DFT results

Y8C2BiSb3 in Amm2 / r2SCAN+SOC / density of states within about 0.4 eV of the Fermi level: 0.686 states/eV per atom